[DFT (r2SCAN)] V8Mn5Al3 in R3m: largest atomic moment = 3.15 μB, magnetisation = 0.59 T, size of the spin polarisation at Fermi level = 23 %
[DFT (r2SCAN)] Cr2UO6 in P-31m: largest atomic moment = 2.29 μB, magnetisation = 0.00 T, lead of parallel spins over the best other order = -50 meV per magnetic atom
[r2SCAN+U] orthorhombic BaNi2HfO6 in Immm: largest atomic moment = 0.99 μB, magnetisation = 0.00 T, lead of parallel spins over the best other order = -50 meV per magnetic atom
[r2SCAN+U+rVV10] monoclinic CoInO2(TeO3) in P2_1/c: largest atomic moment = 2.95 μB, magnetisation = 0.00 T, lead of parallel spins over the best other order = -15 meV per magnetic atom
[HSE06+D3] La3MoS6 in Pnnm: largest atomic moment = 1.97 μB, magnetisation = 0.00 T, lead of parallel spins over the best other order = -1 meV per magnetic atom
[DFT (r2SCAN)] LaMnSiO5 in C2/c: largest atomic moment = 3.12 μB, magnetisation = 0.00 T, lead of parallel spins over the best other order = -19 meV per magnetic atom
[DFT (r2SCAN)] trigonal Fe2Ga3 in P-3m1 (remark: the magnetic order is undecided): largest atomic moment = 2.44 μB, magnetisation = 0.00 T, size of the spin polarisation at Fermi level = 0.00 %, lead of parallel spins over the best other order = -2 meV per magnetic atom
[DFT (r2SCAN)] monoclinic Mn8Si in P2_1/m: largest atomic moment = 3.76 μB, size of the spin polarisation at Fermi level = 28 %
[r2SCAN+rVV10] orthorhombic Mo3N4 in Pbcn: largest atomic moment = 0.79 μB, magnetisation = 0.00 T, size of the spin polarisation at Fermi level = 0.00 %, lead of parallel spins over the best other order = -98 meV per magnetic atom
[r2SCAN+rVV10] orthorhombic Sr2AgGe in Amm2 (remark: the magnetic order is undecided): largest atomic moment = 0.02 μB, magnetisation = 0.02 T, size of the spin polarisation at Fermi level = 3 %
[r2SCAN+rVV10] triclinic SmBiMoO5 in P-1 (remark: 4f moments left out): largest atomic moment = 0.10 μB, magnetisation = 0.01 T, size of the spin polarisation at Fermi level = 67 %, lead of parallel spins over the best other order = 8 meV per magnetic atom
[DFT (r2SCAN)] cubic K8Ru4Nb3SbO24 in Pm-3m: largest atomic moment = 1.42 μB, magnetisation = 0.00 T, lead of parallel spins over the best other order = -132 meV per magnetic atom
[r2SCAN+U] AgV2O5 in C2/m (remark: the magnetic order is undecided): largest atomic moment = 0.62 μB
[r2SCAN+U] cubic Ni2GaO4 in Fd-3m: largest atomic moment = 1.48 μB, magnetisation = 0.50 T, size of the spin polarisation at Fermi level = 100 %, lead of parallel spins over the best other order = 16.4 meV per magnetic atom
[DFT (r2SCAN)] orthorhombic Cu3SiO5 in Cmmm: largest atomic moment = 0.63 μB, magnetisation = 0.00 T, lead of parallel spins over the best other order = -33 meV per magnetic atom
[DFT (r2SCAN)] monoclinic SrCuS2O6 in P2_1/m: largest atomic moment = 0.44 μB, magnetisation = 0.00 T, lead of parallel spins over the best other order = -42.1 meV per magnetic atom
[r2SCAN+U+rVV10] monoclinic YVI5 in C2/m (remark: the magnetic order is undecided): largest atomic moment = 2.69 μB, magnetisation = 0.13 T, lead of parallel spins over the best other order = 0.0 meV per magnetic atom
[DFT (r2SCAN)] rhombohedral Fe2Ru4AlGe in R-3m (remark: the magnetic order is undecided): largest atomic moment = 3.13 μB, magnetisation = 0.82 T, size of the spin polarisation at Fermi level = 71 %, lead of parallel spins over the best other order = 3 meV per magnetic atom
[DFT (r2SCAN)] Ni5Zn in P63/mcm: largest atomic moment = 0.63 μB, magnetisation = 0.48 T, size of the spin polarisation at Fermi level = 64 %, lead of parallel spins over the best other order = 32 meV per magnetic atom
[r2SCAN+U] monoclinic Ni3VO5 in C2/m: largest atomic moment = 1.70 μB, magnetisation = 0.06 T, lead of parallel spins over the best other order = -58 meV per magnetic atom
[r2SCAN+rVV10] orthorhombic Nb3V3S8 in Pmm2: largest atomic moment = 2.06 μB, magnetisation = 0.00 T, lead of parallel spins over the best other order = -145 meV per magnetic atom
[DFT (PBEsol)] cubic UOs3B in Pm-3m: largest atomic moment = 0.73 μB, magnetisation = 0.10 T, size of the spin polarisation at Fermi level = 72 %, lead of parallel spins over the best other order = 9 meV per magnetic atom
[r2SCAN+U] orthorhombic Li2Ni2(SO4)3 in Pbcn: largest atomic moment = 1.75 μB, magnetisation = 0.00 T, lead of parallel spins over the best other order = -4 meV per magnetic atom
[r2SCAN+rVV10] monoclinic CuWF8 in P2_1: largest atomic moment = 0.72 μB, magnetisation = 0.00 T, lead of parallel spins over the best other order = -42 meV per magnetic atom